Calculated properties

Task: estimate the PBEsol on r²SCAN geometries result for the model's 45 Pt atoms bonded to twelve Pt in the electrode in a stack of metal-insulator-metal structure with Pt(111) electrodes and an amorphous SiO2 dielectric (remark: atoms' shifts narrowly missed their lab check; one small model of the interface; the stack has a lower, rebuilt form).
Answer: mean initial-state Pt 4f binding-energy shift (relative to the mean line inside the electrode) -0.04 eV, lowest initial-state Pt 4f binding-energy shift (relative to the mean line inside the electrode) -0.19 eV and highest initial-state Pt 4f binding-energy shift (relative to the mean line inside the electrode) 0.12 eV

Q: What does PBEsol on r²SCAN geometries give for the model's 45 Pt atoms bonded to twelve Pt in the electrode in a stack of metal-insulator-metal structure with Pt(111) electrodes and an amorphous HfO2 dielectric (remark: atoms' shifts narrowly missed their lab check; one small model of the interface; the stack has a lower, rebuilt form)?
A: The mean initial-state Pt 4f binding-energy shift (relative to the mean line inside the electrode) is -0.04 eV, the lowest initial-state Pt 4f binding-energy shift (relative to the mean line inside the electrode) is -0.18 eV and the highest initial-state Pt 4f binding-energy shift (relative to the mean line inside the electrode) is 0.06 eV.